First-principles data

Within PBEsol on r²SCAN geometries, slip by 1/2[1-10] on (111) in NiSi2 (Fm-3m) (between atomic planes 1.55 Å apart, under 3% compressive strain along the plane's normal, counting the work against that constant stress) (remark: not checked against measurements) is found to have an unstable stacking fault energy γ_usf with relaxation only normal to the slip plane of 1493 mJ/m².

Within r2SCAN, slip by 1/2[1-10] on (110) in ZrN (Fm-3m) (under 2% compressive biaxial strain in the plane) (remark: not checked against measurements) is found to have an unstable stacking fault energy γ_usf with relaxation only normal to the slip plane of 1505 mJ/m², a position of the unstable stacking fault as a fraction of the slip vector (normal relaxation only) of 0.39 and a τ_max (relaxed only along the normal) of 24.15 GPa.

Slip by 1/2[1-11] on (110) in Mo (Im-3m) (under 3% tensile strain along the plane's normal, counting the work against that constant stress) was studied in PBEsol on r²SCAN geometries (remark: not checked against measurements), where its unstable stacking fault energy γ_usf with relaxation only normal to the slip plane equals 1265 mJ/m².

Glide on (110) with slip vector 1/2[11̄0] in ZnSe (F4̄3m) was studied in PBEsol on r²SCAN geometries (remark: not checked against measurements; the true top may lie between two points), where its unstable SFE with both in-plane and out-of-plane relaxation equals 782 mJ/m².

Within r2SCAN, slip by [100] on (011) in MoSi2 (I4/mmm) (between atomic planes 0.98 Å apart, under 2% compressive biaxial strain in the plane) (remark: not checked against measurements) is found to have an unstable stacking fault energy γ_usf with relaxation only normal to the slip plane of 2188 mJ/m², a position of the unstable stacking fault as a fraction of the slip vector (normal relaxation only) of 0.5 and a τ_max (relaxed only along the normal) of 24.78 GPa.

Glide on (011̄2) with slip vector 1/3[21̄1̄0] in Al₂O₃ (R3̄c) (d = 1.35 Å between the atomic planes on either side of the cut) was studied in LDA on r²SCAN geometries (remark: not checked against measurements; a relaxation didn't converge; the crystal came apart on this path, so it's no barrier to slip), where its unstable stacking fault energy γ_usf with relaxation only normal to the slip plane equals 4798 mJ/m².

Glide on (110) with slip vector 1/2[11̄1] in NiAl (Pm3̄m) (ε⊥ = +3% (tension positive), energies as enthalpies at the resulting constant normal stress) was studied in r2SCAN (remark: not checked against measurements), where its unstable stacking fault energy γ_usf with relaxation only normal to the slip plane equals 788 mJ/m², its position of the unstable stacking fault as a fraction of the slip vector (normal relaxation only) equals 0.6, its τ_max (relaxed only along the normal) equals 8.85 GPa and its generalized stacking fault energy (GSFE) at the end of the slip path, relaxed only normal to the fault plane equals 669 mJ/m².

Glide on (111) with slip vector 1/2[11̄0] in Al₃Sc (Pm3̄m) (interplanar spacing at the slip plane 2.29 Å, 3% compressive strain normal to the slip plane, work against the constant normal stress included) was studied in LDA on r²SCAN geometries (remark: not checked against measurements), where its unstable SFE with both in-plane and out-of-plane relaxation equals 854 mJ/m².

Shear displacement by [0001] across the (101̄0) plane in GaP (P6₃mc) (d = 2.22 Å between the atomic planes on either side of the cut) was studied in r2SCAN (remark: not checked against measurements), where its unstable stacking fault energy γ_usf with relaxation only normal to the slip plane equals 1848 mJ/m², its position of the unstable stacking fault as a fraction of the slip vector (normal relaxation only) equals 0.27 and its τ_max (relaxed only along the normal) equals 15.53 GPa.

Within RPBE on r²SCAN geometries, slip by 1/2[110] on (001) in Rh (Fm-3m) (remark: not checked against measurements) is found to have an unstable stacking fault energy γ_usf with relaxation only normal to the slip plane of 973 mJ/m².

Within LDA on r²SCAN geometries, glide on (111) with slip vector 1/2[11̄0] in AlSb (F4̄3m) (shuffle set, 2% biaxial compressive strain in the slip plane) (remark: not checked against measurements) is found to have an unstable stacking fault energy γ_usf with relaxation only normal to the slip plane of 780 mJ/m².

Within HSE06 on r²SCAN geometries, slip by 1/3[-12-10] on (10-10) in BN (P63mc) (between atomic planes 0.73 Å apart, between its closer planes) (remark: not checked against measurements) is found to have an unstable SFE with both in-plane and out-of-plane relaxation of 3386 mJ/m².

Slip by 1/3[-12-10] on (10-10) in ZnO (P63mc) (between atomic planes 1.89 Å apart, under 3% tensile strain along the plane's normal, counting the work against that constant stress) was studied in PBEsol on r²SCAN geometries (remark: not checked against measurements), where its unstable stacking fault energy γ_usf with relaxation only normal to the slip plane equals 1078 mJ/m².

Within LDA on r²SCAN geometries, glide on (111) with slip vector 1/6[112̄] in Ir (Fm3̄m) (remark: not checked against measurements) is found to have an unstable stacking fault energy γ_usf with relaxation only normal to the slip plane of 750 mJ/m² and a generalized stacking fault energy (GSFE) at the end of the slip path, relaxed only normal to the fault plane of 399 mJ/m².

Slip by 1/3[-12-10] on (10-10) in InN (P63mc) (between atomic planes 1.02 Å apart, between its closer planes) was studied in r2SCAN (remark: not checked against measurements), where its unstable SFE with both in-plane and out-of-plane relaxation equals 2167 mJ/m² and its normalised shear displacement at the peak of the γ-line, relaxed laterally and along the normal equals 0.5.

Within r2SCAN, shear displacement by [11̄0] across the (001) plane in NbAs (I4₁md) (d = 1.97 Å between the atomic planes on either side of the cut) (remark: not checked against measurements) is found to have an unstable stacking fault energy γ_usf with relaxation only normal to the slip plane of 1512 mJ/m², a position of the unstable stacking fault as a fraction of the slip vector (normal relaxation only) of 0.25 and a τ_max (relaxed only along the normal) of 19.61 GPa.

Glide on (111) with slip vector 1/2[11̄0] in C (Fd3̄m) (shuffle-set slip, 2×10²⁰ valence-band holes per cubic centimeter) was studied in PBEsol on r²SCAN geometries (remark: not checked against measurements), where its unstable stacking fault energy γ_usf with relaxation only normal to the slip plane equals 9655 mJ/m².

Slip by [10-1] on (101) in SnO2 (P42/mnm) (between atomic planes 1.03 Å apart) was studied in PBEsol on r²SCAN geometries (remark: not checked against measurements), where its unstable stacking fault energy γ_usf with relaxation only normal to the slip plane equals 3082 mJ/m².

Slip by 1/3[-1-123] on (11-22) in Be (P63/mmc) was studied in PBEsol on r²SCAN geometries (remark: not checked against measurements), where its unstable stacking fault energy γ_usf with relaxation only normal to the slip plane equals 2028 mJ/m².

Slip by 1/2[110] on (001) in TiN (Fm-3m) was studied in r2SCAN (remark: not checked against measurements), where its unstable stacking fault energy γ_usf with relaxation only normal to the slip plane equals 2549 mJ/m², its position of the unstable stacking fault as a fraction of the slip vector (normal relaxation only) equals 0.5 and its τ_max (relaxed only along the normal) equals 34.77 GPa.

Glide on (111) with slip vector 1/2[11̄0] in ZnTe (F4̄3m) (shuffle-type slip, interplanar direction compressed by 3%, energy counted with the work against the fixed normal stress) was studied in r2SCAN (remark: not checked against measurements), where its unstable SFE with both in-plane and out-of-plane relaxation equals 661 mJ/m² and its normalised shear displacement at the peak of the γ-line, relaxed laterally and along the normal equals 0.5.

Within LDA on r²SCAN geometries, glide on (0001) with slip vector 1/3[11̄00] in AlN (P6₃mc) (glide-set plane) (remark: not checked against measurements) is found to have an unstable stacking fault energy γ_usf with relaxation only normal to the slip plane of 2485 mJ/m² and a generalized stacking fault energy (GSFE) at the end of the slip path, relaxed only normal to the fault plane of 197 mJ/m².

Glide on (111) with slip vector 1/6[112̄] in InAs (F4̄3m) (glide set, p-type, free carriers 10×10²⁰ /cm³) was studied in PBEsol on r²SCAN geometries (remark: not checked against measurements), where its unstable stacking fault energy γ_usf with relaxation only normal to the slip plane equals 846 mJ/m² and its generalized stacking fault energy (GSFE) at the end of the slip path, relaxed only normal to the fault plane equals 29.9 mJ/m².

Slip by 1/2[1-10] on (111) in CuAu (P4/mmm) was studied in r2SCAN (remark: not checked against measurements), where its unstable stacking fault energy γ_usf with relaxation only normal to the slip plane equals 476 mJ/m², its position of the unstable stacking fault as a fraction of the slip vector (normal relaxation only) equals 0.5 and its τ_max (relaxed only along the normal) equals 5.72 GPa.